First-principles data

1. intermetallic YMgAl₄ (space group No. 216): MACE-MPA-0 (machine-learned potential) lowest zone-centre optic mode frequency (negative when imaginary) 138.3 cm^-1